{"compound": "Mn2F5", "space_group": "C2221", "method": "r2SCAN+U", "formation energy from the elements [eV atom⁻¹]": -2.85}
{"compound": "F2LiO2Os", "space_group": "I41md, no. 109", "method": "r2SCANh", "formation energy from the elements [eV atom⁻¹]": -2.01}
{"compound": "Li2MnO4Si", "space_group": "I-42m, no. 121", "method": "r2SCAN", "formation energy from the elements [eV atom⁻¹]": -2.54}
{"compound": "Au2Cl6FrK", "space_group": "P21/m, no. 11", "method": "HSEsol", "formation energy from the elements [eV atom⁻¹]": -1.09}
{"compound": "Au5K3Tl", "space_group": "Imma, no. 74", "method": "r2SCAN", "formation energy from the elements [eV atom⁻¹]": -0.34}
{"compound": "B2 TiNi", "space_group": "Pm-3m", "method": "r2SCAN", "formation energy from the elements [eV atom⁻¹]": -0.33, "measured": "formation enthalpy = -15.9 kcal/mol, or -0.345 eV/atom (CsCl type, 298 K)"}
{"compound": "FeNi6V", "space_group": "Fm-3m, no. 225", "method": "r2SCAN+rVV10", "formation energy from the elements [eV atom⁻¹]": -0.12}
{"compound": "spinel Lu2MnS4", "method": "PBE", "formation energy from the elements [eV atom⁻¹]": -1.61}
{"compound": "Br4H8N2", "space_group": "P2221, no. 17", "method": "r2SCAN+rVV10", "formation energy from the elements [eV atom⁻¹]": -0.50}
{"compound": "PdBrF", "space_group": "Pmmn", "method": "r2SCAN+rVV10", "formation energy from the elements [eV atom⁻¹]": -0.77}
{"compound": "B2FeTc2", "space_group": "P4/mbm, no. 127", "method": "r2SCAN", "formation energy from the elements [eV atom⁻¹]": -0.34}
{"compound": "PdPt2Sn3Zr3", "space_group": "Imm2, no. 44", "method": "PBE", "formation energy from the elements [eV atom⁻¹]": -0.94}
{"compound": "Bi4Ca3La2", "space_group": "P-3m1, no. 164", "method": "r2SCAN", "formation energy from the elements [eV atom⁻¹]": -1.02}
{"compound": "NPaS", "space_group": "P213, no. 198", "system": "spin-unpolarized", "method": "r2SCAN+rVV10", "formation energy from the elements [eV atom⁻¹]": -2.01}
{"compound": "FFe2O4Si", "space_group": "C2/m, no. 12", "method": "r2SCAN+U", "formation energy from the elements [eV atom⁻¹]": -2.32}
{"compound": "As2BaCr2", "space_group": "I4/mmm, no. 139", "method": "r2SCAN+rVV10", "formation energy from the elements [eV atom⁻¹]": -0.75}
{"compound": "FePtSb", "space_group": "F-43m", "method": "r2SCAN", "formation energy from the elements [eV atom⁻¹]": -0.23}
{"compound": "Al2AuBaGe", "space_group": "I4mm, no. 107", "method": "PBE", "formation energy from the elements [eV atom⁻¹]": -0.56}
{"compound": "Al2BaGe2", "space_group": "I4/mmm, no. 139", "method": "r2SCAN", "formation energy from the elements [eV atom⁻¹]": -0.48}
{"compound": "BiMnO5V", "space_group": "P-1, no. 2", "method": "r2SCAN+rVV10", "formation energy from the elements [eV atom⁻¹]": -2.14}
{"compound": "B2Ru3Tm", "space_group": "P6/mmm, no. 191", "method": "r2SCAN", "formation energy from the elements [eV atom⁻¹]": -0.53}
{"compound": "Mg2In2O5", "space_group": "Cmcm", "method": "r2SCAN", "formation energy from the elements [eV atom⁻¹]": -2.27}
{"compound": "Al3LuSbSe5", "space_group": "P-31m, no. 162", "method": "r2SCAN+rVV10", "formation energy from the elements [eV atom⁻¹]": -1.05}
{"compound": "Ba2I7La", "space_group": "R-3m, no. 166", "method": "r2SCAN", "formation energy from the elements [eV atom⁻¹]": -1.86}
{"compound": "F2KNO", "space_group": "Pnma, no. 62", "method": "r2SCAN", "formation energy from the elements [eV atom⁻¹]": -1.46}
{"compound": "EuH3Ni2Pt3", "space_group": "P6mm, no. 183", "method": "r2SCAN", "formation energy from the elements [eV atom⁻¹]": -0.36}
{"compound": "ThSi", "space_group": "Pnma", "method": "r2SCAN", "formation energy from the elements [eV atom⁻¹]": -0.72, "measured": "formation enthalpy = -126 kJ/mol (298 K)"}
{"compound": "Cs3HP2Zn", "space_group": "Cm, no. 8", "method": "r2SCAN", "formation energy from the elements [eV atom⁻¹]": -0.44}
{"compound": "Al4Co8Fe3Ti", "space_group": "R-3m, no. 166", "method": "r2SCAN", "formation energy from the elements [eV atom⁻¹]": -0.43}
{"compound": "Br4Rb2Sn", "space_group": "Cmce, no. 64", "method": "r2SCAN+rVV10", "formation energy from the elements [eV atom⁻¹]": -1.48}
{"compound": "AsF5Na2", "space_group": "P-1, no. 2", "method": "r2SCAN", "formation energy from the elements [eV atom⁻¹]": -2.59}
{"compound": "B2BeIr3", "space_group": "P63/mmc, no. 194", "method": "r2SCAN", "formation energy from the elements [eV atom⁻¹]": -0.26}